DFT results

Crystal	Space group	System	Theory	Remark	Result
silicon carbodiimide nitride	Aea2	point defect Pt_i	DD-RSH-CAM	a lower state may be missing; this method missed its lab check on levels	zero-phonon energy for electron capture at a centre of charge +1 4.57 eV; lattice reorganization energy λ (e⁻ capture, initial q = +1) 2.14 eV; mean energy of the phonons coupled to electron capture by a center of charge +1 61 meV; classical activation energy for non-radiative electron capture by a centre of charge +1 0.69 eV; emission maximum assuming radiative electron capture by a center of charge +1 2.43 eV; PL FWHM (300 K, electron capture, initial charge +1) 0.94 eV
rhombohedral barium titanium oxide	-	point defect W_Ba	DD-RSH-CAM	-	ZPL energy for hole capture by the +3 charge state 3.40 eV; lattice reorganization energy λ (h⁺ capture, initial q = +3) 0.99 eV; mean phonon energy ħω for hole capture at q = +3 75 meV; lower bound on the electron–phonon coupling strength (Huang–Rhys S) for hole capture at defect charge +3 13.2; classical barrier for nonradiative hole capture in charge state +3 1.47 eV; emission peak energy for radiative hole capture in charge state +3 2.41 eV
InAlP2	P-4m2	point defect Bi_In	HSE	-	zero-phonon energy for electron capture at a centre of charge +1 1.31 eV; lattice reorganization energy λ (e⁻ capture, initial q = +1) 0.22 eV; mean energy of the phonons coupled to electron capture by a center of charge +1 40 meV; lower limit of the Huang-Rhys parameter for electron capture at q = +1 5.4; classical activation energy for non-radiative electron capture by a centre of charge +1 1.40 eV; emission maximum assuming radiative electron capture by a center of charge +1 1.10 eV
Al8SbAs7	F-43m	point defect Ir_Al, an ordered alloy, on the 16e site with 3 As + 1 Sb neighbours at a mean 2.49 Å	r2SCAN with HSE06 band edges	-	zero-phonon energy for electron capture at a centre of charge +1 0.88 eV; lattice reorganization energy λ (e⁻ capture, initial q = +1) 0.21 eV; mean energy of the phonons coupled to electron capture by a center of charge +1 26 meV; lower limit of the Huang-Rhys parameter for electron capture at q = +1 8.2; classical activation energy for non-radiative electron capture by a centre of charge +1 0.52 eV; PL FWHM (300 K, electron capture, initial charge +1) 0.26 eV
GaAl3P4	P-43m	point defect Ir_Al, an ordered alloy	r2SCAN with HSE06 band edges	-	zero-phonon energy for electron capture at a centre of charge +1 1.29 eV; lattice reorganization energy λ (e⁻ capture, initial q = +1) 0.19 eV; mean energy of the phonons coupled to electron capture by a center of charge +1 36 meV; lower limit of the Huang-Rhys parameter for electron capture at q = +1 5.4; classical activation energy for non-radiative electron capture by a centre of charge +1 1.59 eV; PL FWHM (300 K, electron capture, initial charge +1) 0.25 eV
cubic cerium(IV) oxide	-	point defect P_i	DD-RSH-CAM	a lower state may be missing; an unsure finite-size correction; this method missed its lab check on levels	ZPL energy for hole capture by the +4 charge state 3.06 eV; lattice reorganization energy λ (h⁺ capture, initial q = +4) 1.27 eV; mean phonon energy ħω for hole capture at q = +4 64 meV; lower bound on the electron–phonon coupling strength (Huang–Rhys S) for hole capture at defect charge +4 19.8; classical barrier for nonradiative hole capture in charge state +4 0.63 eV; emission peak energy for radiative hole capture in charge state +4 1.79 eV
2H-molybdenum(IV) telluride	-	point defect N_i	r2SCAN+rVV10 with HSE06 band edges	a lower state may be missing	zero-phonon energy for electron capture at a centre of charge +1 0.70 eV; lattice reorganization energy λ (e⁻ capture, initial q = +1) 0.07 eV; PL FWHM (300 K, electron capture, initial charge +1) 0.14 eV
boron nitride	F-43m	point defect Ir_B	DD-RSH-CAM	-	zero-phonon energy for electron capture at a centre of charge +1 3.35 eV; lattice reorganization energy λ (e⁻ capture, initial q = +1) 0.47 eV; mean energy of the phonons coupled to electron capture by a center of charge +1 139 meV; classical activation energy for non-radiative electron capture by a centre of charge +1 4.40 eV; emission maximum assuming radiative electron capture by a center of charge +1 2.88 eV; PL FWHM (300 K, electron capture, initial charge +1) 0.61 eV